Formula, Case, Theory, Remark, Electric quadrupole coupling constant C_Q of the O-17 nucleus [MHz], ηQ
"InGaZnO₄ (amorphous, quench rate = 3 K/ps)", "O atom (bonded to 1 In, 2 Ga and 1 Zn; 3.78 Å from the defect) at an O vacancy (charge +2; the missing O was bonded to 3 Ga; nearest metals Ga at 1.7 Å, Ga at 2.1 Å, Ga at 2.7 Å, Ga at 2.7 Å and In at 3.3 Å)", r²SCAN, such values missed their lab check; a learned potential made the glass; includes a lasting rearrangement of the glass, -2.95, 0.54